Formula  Symmetry  System  Method  Remark  Result
Hf1 O8 Ti1 W2  #6  -3% strain along [010], no Poisson relaxation  PBEsol  -  N(E) within ~0.4 eV of EF 0.328 states/eV per atom; total energy per atom referenced to zero strain 14.30 meV per atom; uniaxial stress (tension positive) -13.35 GPa
Ge3Cd3STe5  Pmmm  -  r²SCAN  doubtful  N(E) within ~0.4 eV of EF 0.106 states/eV per atom
S9 Se1 Sn4 Ta1  #156  -  PBE+D3(BJ)  -  N(E) within ~0.4 eV of EF 0.153 states/eV per atom
HfWVC3  P-3m1  at 15 GPa  r²SCAN  -  N(E) within ~0.4 eV of EF 0.384 states/eV per atom